Calculated properties

At the r²SCAN+U level, CuHgO₂ (P4₁2₁2) shows a largest altermagnetic band splitting of 0.21 eV, an average altermagnetic spin splitting of 0.040 eV and an E(lowest non-altermagnetic order) − E(lowest altermagnetic order) of 22.5 meV per magnetic atom.

According to r2SCAN, Cu₃ZnO₄ (C222) has a net magnetic moment μ of 0.00 μB/atom.

According to r²SCAN+rVV10, Ba₄CuN₃ (P2₁/c) has a calculated direct band gap of 0.91 eV.

According to r²SCAN+U, Ca3Fe4V6O24 (P-1) has a largest atomic magnetic moment of 3.98 μB, a volume magnetization μ_0M of 0.00 T and an energy change from FM to the most stable non-FM ordering of -10 meV per magnetic atom.